Computed values

Calculations on CdIn2GeO6 (P-6m2, No. 187) (on the lattice of CuIn2GeO6) with PBEsol yield an electronic density of states near the Fermi level (within about 0.2 eV) of 0.081 states/eV per atom.